Computed values

At the binary-encounter-Bethe (BEB) theory on Hartree-Fock orbitals with an ωB97M-V threshold level, gaseous Si(NMe2)2(OMe) (name: bis(dimethylamido)(methoxo)silicon) (remark: not checked against measurements) shows a total EI cross section (8 eV) of 0.233 Å², a total EI cross section (10 eV) of 0.643 Å², a total EI cross section (12 eV) of 1.39 Å², a total EI cross section (15 eV) of 3.02 Å², a total EI cross section (20 eV) of 7.48 Å² and a total EI cross section (30 eV) of 14.7 Å².